When Ta2RuAu (P4/nmm) is calculated with r2SCAN, the bulk modulus B0 is 215 GPa.
When rhombohedral GaAlTe2 (R3m) is calculated with HSE06+D3, the computed min. direct gap is 1.82 eV, the bandgap calculated with spin–orbit coupling (SOC) is 0.92 eV, the density is 5.05 g/cm3 and the E_hull (compound itself excluded from the hull) is 7 meV atom⁻¹.
When Sr3Nb4O12 (Cmmm) is calculated with r2SCAN, the ΔHf is -3.13 eV/atom.
When a neutral Hg vacancy in Ca2HgSn (Fm-3m) (Hg-rich) is calculated with r²SCAN+rVV10, the ΔEf is 0.70 eV.
We ran r2SCAN on orthorhombic Cr2VBO6 (Pna21) and found that its shear elastic modulus is 114 GPa and its Young's modulus of elasticity is 290 GPa.
When the (100) surface of triclinic manganese aluminum (MnAl) (P-1) is calculated with r2SCAN, the surface energy per unit area is 1.70 J/m2.
We ran PBEsol on NaNi17CuIn36Sn5 (P1) and found that its cell volume per atom is 19.1 A^3/atom.
When cubic Mn6In2B (Fm-3m) is calculated with r2SCAN, the ΔHf is -0.10 eV/atom.
When tetragonal CdInAlSnN4 (I-4) is calculated with HSE06, the computed min. direct gap is 1.52 eV and the bandgap calculated with spin–orbit coupling (SOC) is 1.51 eV.
When cubic Nb5Ru3 (Im-3m) is calculated with r2SCAN, the net spin moment is 0.00 μB per atom.
We ran DD-r²SCANH with spin-orbit coupling on monoclinic MgZn(NH2)2F2 (P21) and found that its computed bandgap energy is 7.63 eV.
We ran r2SCAN on a neutral vacant manganese site in tetragonal Mn7Ni8Al5 (P4/mmm) and found that its M_tot(with vacancy) − M_tot(pristine) is 4.6 Bohr magnetons.
When tetragonal V3WRe3Os2Al (I4/mmm) is calculated with r2SCAN, the cell volume per atom is 14.0 A^3/atom.
We ran r2SCAN on the (100) surface of ReIr3Al5 (Cmmm) (slab: large) and found that its CO adsorption energy (r2SCAN) is -0.92 eV.
We ran r2SCAN on tetragonal RaSc2Os (P4/nmm) and found that its cell volume per atom is 34.0 A^3/atom.
We ran r²SCAN+rVV10 on LiBiTiO4 (P2/c) and found that its ΔHf is -2.44 eV/atom.